Task: estimate the HSE06 result for a (110)-oriented TiNbCN surface [No. 12] (7.8 Å film) (remark: doubtful: it includes the strain energy of another functional's geometry).
Answer: specific surface energy 2.3 J m⁻²

Q: What does PBEsol give for the (100) surface of LaPd2Sb2 [P4/nmm] (7.0 Å film)?
A: The specific surface energy is 0.9 J m⁻².

Task: estimate the PET-OMAD-S (machine-learned potential) result for a (112̄0)-oriented Cd₄HgSTe₄ surface [No. 160] (4.5 Å film).
Answer: specific surface energy 0.2 J m⁻²

Task: estimate the LDA result for the (110) face of Hf₂MoPd intermetallic [No. 225] (11.5 Å film) (remark: doubtful: it includes the strain energy of another functional's geometry).
Answer: specific surface energy 2.4 J m⁻²

Q: What does PET-OMat-S (machine-learned potential) give for the (100) face of magnesium cadmium mercury sulfide MgCd₂Hg₂S₅ [No. 119] (4.1 Å film)?
A: The specific surface energy is 0.2 J m⁻².

Q: What does PBEsol give for the (100) face of YbAu₃ intermetallic [No. 59] (7.4 Å film)?
A: The specific surface energy is 0.9 J m⁻².

Q: What does r2SCAN give for the (101̄0) face of Hf₃IrAu₂Al₃ intermetallic [No. 189] (17.3 Å film)?
A: The specific surface energy is 2.0 J m⁻².

Task: estimate the r2SCAN+SOC result for the (10-10) surface of PtAgBi2 [P-3m1] (11.5 Å film).
Answer: specific surface energy 0.6 J m⁻²

Task: estimate the PET-OMat-S (machine-learned potential) result for the (001) face of scandium titanium silicide ScTiSi [No. 129] (14.3 Å film).
Answer: specific surface energy 0.8 J m⁻²

Q: What does PET-OMAD-S (machine-learned potential) give for the (111) face of RhIn₂ intermetallic [No. 225] (10.9 Å film)?
A: The specific surface energy is 0.9 J m⁻².

Q: What does r2SCAN give for the (101̄0) face of lanthanum silver aluminum germanide La₃AgAl₃Ge₂ [No. 189] (12.6 Å film)?
A: The specific surface energy is 0.9 J m⁻².

Q: What does r2SCAN give for the (110) face of Ag₃Cu₇ intermetallic [No. 123] (4.0 Å film)?
A: The specific surface energy is 1.3 J m⁻².

Q: What does PET-OMat-S (machine-learned potential) give for the (110) surface of MgRuIrSn [F-43m] (4.4 Å film)?
A: The specific surface energy is 1.5 J m⁻².

Q: What does HSEsol give for a (100)-oriented Ti₅WGe₂Si₂ surface [No. 65] (5.3 Å film) (remark: doubtful: it includes the strain energy of another functional's geometry)?
A: The specific surface energy is 2.2 J m⁻².

Q: What does LDA give for the (100) face of cesium thallium chloride Cs₂TlCl₅ [No. 107] (19.3 Å film) (remark: doubtful: it includes the strain energy of another functional's geometry)?
A: The specific surface energy is 0.2 J m⁻².

Q: What does r2SCAN give for the (001) face of Au₅Ag₆Zn intermetallic [No. 71] (6.0 Å film)?
A: The specific surface energy is 1.0 J m⁻².